{"formula": "gas-phase dissociation SiF2(OEt) → SiF2 + OEt", "xc": "ωB97M-V//ωB97X-D3(BJ)", "remark": "not checked against measurements; a structure keeps a stray imaginary mode", "dissociation energy at 0 K [eV]": 2.60}
{"formula": "clean Ru(0001) surface", "case": "reaction HfCl4 → HfCl4* (between the inhibitors) at a full inhibitor layer of butanal (bound by butanal → C4H7O* + ½ H2; 3.8 per nm²), in-plane cell area 1.57 nm², pressure of the gas 10 Pa", "xc": "transition-state theory on optB88-vdW//r²SCAN+rVV10", "remark": "not checked against measurements; from a constrained structure, not a true saddle; the inhibitors move aside, over an unknown barrier; the top may be a constrained point on the way into the layer; with estimated vibrations", "Arrhenius activation energy of the reaction from the adsorbed state at 250 °C [eV]": 0.09, "log10 k_fwd (k_fwd in s⁻¹, adsorbed reactant) at 250 °C": 11.2, "common logarithm of the rate coefficient for the reverse process (per second) at 250 °C": -7.4, "log10 of the fraction of impinging molecules that react at 250 °C": -0.7}
{"formula": "amorphous-phase Si2N2O", "case": "one Ar atom, most stable site in a single supercell, center 2.67 Å from the nearest unperturbed host atom, shortest guest–host distance d(Ar–O) = 2.79 Å", "xc": "rev-vdW-DF2 on r²SCAN+rVV10 geometries", "remark": "not checked against measurements; a learned potential made the glass", "incorporation energy relative to the isolated gas species (negative if bound) [eV]": 0.20}
{"formula": "amorphous In-Ga-Zn-O (In:Ga:Zn = 1:3:2)", "case": "Zn atom (bonded to 4 O; 3.37 Å from the defect) at an O vacancy holding one H (charge +1; as H on metal; the missing O was bonded to 1 In and 2 Ga; nearest metals Ga at 1.8 Å, In at 2.1 Å, Ga at 2.8 Å, Ga at 3.2 Å and Ga at 3.2 Å)", "xc": "LAK on r²SCAN geometries", "remark": "such values missed their lab check; a learned potential made the glass", "⁶⁷Zn quadrupolar coupling constant C_Q [MHz]": 21.3}
{"formula": "hcp Ru(0001) / Ti-terminated C49 TiSi2(010) junction", "case": "listed bottom to top, common cell with 12:6 surface unit cells, peak strain 1.8%, successive crystals' close-packed directions rotated 14°", "xc": "LAK + Landauer transport", "remark": "the same calculation in r2SCAN missed its lab check on sharp joins of pure metals; an idealized interface", "ASR (area-specific resistance) [fΩ m²]": 7.27, "average probability that an electron coming from the lower Ru is reflected [%]": 94.0, "mean electron reflection probability, upper TiSi2 side [%]": 52.6, "specific Landauer conductance (per unit area) [×10¹⁵ S/m²]": 0.1009}
{"formula": "hexagonal cobalt (Co)", "sg": "#194", "case": "self-supporting film (orientation (0001), thickness 0.79 nm), thickness of 4 atomic planes", "xc": "r²SCAN on rescaled PBEsol geometries", "remark": "not checked against measurements", "per-atom excess energy E_exc vs. bulk (0 K) [eV per atom]": 0.358, "excess energy normalized by the nominal surface area at 0 K [J/m2]": 2.16}
{"formula": "S at the Σ27 (115)[1-10] symmetric tilt grain boundary in fcc Cu", "case": "solute in place of Cu, solute density per area 1.0 nm⁻²", "xc": "PBEsol + Landauer transport", "remark": "the same calculation in r2SCAN missed its lab check on pure metals' clean boundaries; may depend on the cell's size; may not be converged; the boundary changed form in its last relaxation", "increase in resistance-area product over the clean boundary [fΩ m²]": 0.125, "ASR (area-specific resistance) [fΩ m²]": 0.246, "mean electron reflectivity [%]": 21.8, "specific Landauer conductance (per unit area) [×10¹⁵ S/m²]": 0.8859}
{"formula": "H-passivated Si(001)-2×1, except at the reaction site, with a single Sn atom in the closest non-bonded top-layer site of the same type", "case": "reaction SiH2Cl2(g) → SiH2Cl* + Cl* (dissociative adsorption) at the two atoms of one dimer (bare Si and bare Si), 2.36 nm² surface cell", "xc": "transition-state theory on rev-vdW-DF2//r²SCAN+rVV10", "remark": "r2SCAN+rVV10 missed its lab check on barriers", "log10 of the rate constant in s⁻¹ from the adsorbed state at 800 °C": 11.4, "log10 of the rate constant in s⁻¹ from the adsorbed state at 1000 °C": 11.5}